Computed values

* monoclinic HfO2 (P21/c), Nb on Hf's site next to a vacancy of O, on the O site with 3 Hf neighbours at a mean 2.08 Å, net spin 1 μB at charge -2 and 2 μB at charge -3, in a metastable form at charge -2: HSE06 + one-dimensional multiphonon theory (remark: a lower electronic state was found; the spin is unsure; such values missed their lab check badly, and real capture can be far faster) σ<sub>n</sub> (direct multiphonon, 300 K, q = -2) 2e-19 cm², σ<sub>n</sub> (direct multiphonon, 150 K, q = -2) 7.3e-21 cm², σ<sub>n</sub> (direct multiphonon, 450 K, q = -2) 9.3e-19 cm², direct multiphonon electron capture coefficient at 300 K for the defect in charge state -2 1.9e-12 cm³/s, activation energy of the electron capture cross-section near 300 K, charge state -2 0.11 eV